DFT results

rev-vdW-DF2 predicts that the reaction AlH(CH3)2* → AlH(CH3)* + CH3* on Al/Ir-terminated IrAl(110) precovered with 2.9 CH2CHCH2 per nm² (1.02 nm² cell) (remark: the barrier may be far too high, as the path may not begin at the reactant's lowest pose) has a stretched Al-C bond length in the TS geometry (bond breaking) of 3.11 Å, an imaginary frequency of the transition state (magnitude, rigid slab) of 107 cm-1, a Q_ads^TS (Bader, net) of 0.35 e and a zero-point vibrational energy correction to the forward reaction barrier of -0.01 eV. rev-vdW-DF2 gives the reaction Al(C2H5)3* → Al(C2H5)2* + C2H5* on Al/Ni-terminated NiAl(110) precovered with 3.0 Me-amd per nm² (1.64 nm² cell, Me-amd: N,N'-dimethylacetamidinate) (remark: the barrier may be too high, as the path starts above the reactants' lowest state) a stretched Al-C bond length in the TS geometry (bond breaking) of 2.99 Å, an imaginary frequency of the transition state (magnitude, rigid slab) of 86 cm-1, a Q_ads^TS (Bader, net) of -0.26 e and a zero-point vibrational energy correction to the forward reaction barrier of 0.03 eV.